DFT results

AlGa3As2Sb2 (space group P1) (P1 order with 46% unlike pairs) was studied in PBE, where its energy relative to the Cm order equals -7.806 meV/atom.
rhombohedral BiSnSbS4 (space group R3m) was studied in LDA (remark: doubtful: it relaxed to a cell whose proportions differ from the given one's by over 8%), where its computed band gap equals 0.00 eV.
Within PBE+U, trigonal InMnNaF6 (space group P321) is found to have a net moment of 0.56 μB per atom.
Within PBEsol, monoclinic Zn3Cd3S5Se (space group Cm) is found to have a volume of 22.3 Å³ per atom.
Within LDA, monoclinic VZrCr4C4 (space group C2/m) is found to have a density of states within about 0.2 eV of the Fermi level of 0.981 states/eV per atom and a largest spin moment on one atom of 0.000 μB.
Within PET-MAD-S 1.6+D3(BJ) (machine-learned potential), rhombohedral ordered In0.5Al0.5N (space group R-3m) (remark: without LO-TO splitting) is found to have a top optical phonon of 664 cm⁻¹.
rhombohedral WLi8O6 (space group R-3) (under biaxial strain of +3% in the (0001) plane, other dimensions fixed) was studied in MACE-MPA-0 (machine-learned potential), where its energy relative to the unstrained cell equals 12.36 meV/atom and its mean in-plane stress, positive in tension equals 6.790 GPa.
MgSiN2 (space group R3m) (+1.5% biaxial strain in the (0001) plane) was studied in PBE, where its mean electron mass equals 0.25 electron masses.